Within GGA-PBEsol, the band of the Si-O stretch of OH bonded to Si (mixed with the bend of OH bonded to Si; motion of the slab's own bonds; 9 modes per cell) at the reacting site before the step O-SiMe3* + AlCl3 → O-AlCl2* + SiMe3Cl (earlier: SiMe3(NMe2) binds at O-H and loses NMe2 as HNMe2) on α-cristobalite SiO₂(101) surface with 4.9 single silanol groups per nm² (1.6 nm² per periodic cell) is found to have a mean length of the stretching bonds of 1.642 Å.